First-principles data

Q: What does HSE06 give for Zr4Se5S3 [P1] (remark: doubtful: it includes the strain energy of another functional's geometry)?
A: The ΔE_mix vs. P21/c ZrS2 and P21/c ZrSe2 is 18.62 meV/atom.